DFT results

Crystal & Symmetry & Theory & Result \\
\hline
Ba1 Pb1 S1 Se1 & R3m & PBEsol & bulk modulus 49 GPa \\
Hf1 Pb1 Se3 Te1 & P3m1 & HSE06+D3(BJ) & volume 26.0 Å³/atom \\